- GeO2 doped with aluminum (10^19.8 cm⁻³) and silicon (10^17.8 cm⁻³) at a growth temperature of 950 °C and an anion share of 1: r2SCAN Fermi energy at 300 K 0.0182 eV, acceptor depth 0.112 eV, common logarithm of the compensating charge per cubic centimetre 13.1, log10 of the solubility limit in cm⁻³ 20.38, chemical-potential supersaturation -0.185 eV
- c-AlN with 10^15.5 cm⁻³ of Mg incorporated during growth at 750 °C and anion share 1: r2SCAN Fermi energy at 300 K 0.321 eV, log10 of the solubility limit in cm⁻³ 16.43, chemical-potential supersaturation -0.377 eV